Computed values

According to r2SCAN+rVV10, α-Co (P63/mmc, No. 194) has a magnetic moment per atom of 1.73 μ_B/atom. When it is measured, the saturation moment per atom is 1.7 μB (0 K).
According to DFT-PBE, Ru2IrCo (P3m1) (+2% biaxial strain in the (0001) plane) has a magnetic moment per atom of 0.41 μ_B/atom.
At the DFT-PBE level, LiFeC2O6 (R32) shows a magnetic moment per atom of 0.50 μ_B/atom.
According to DFT-r2SCAN, VMoN2 (P4/mmm) (remark: doubtful) has a magnetic moment per atom of 0.16 μ_B/atom.